Calculated properties

Calculations on NiFeSe<sub>2</sub> (space group P-4m2, #115) with rev-vdW-DF2 (remark: not the ground state) yield a ρ of 6.303 g cm⁻³, an average nearest-neighbor distance of 2.342 Å, a length of lattice vector a of 3.638 Å, a unit-cell edge length c of 5.424 Å and a mean bond length between the Ni site and its 8 nearest neighbours of 2.457 Å.
Calculations on AlBNSb (space group R3m, #160) with GGA-PBEsol yield a ρ of 4.991 g cm⁻³, an average nearest-neighbor distance of 1.843 Å, a length of lattice vector a of 3.398 Å, a unit-cell edge length c of 17.32 Å and a mean bond length between the Sb site and its 3 nearest neighbours of 2.218 Å.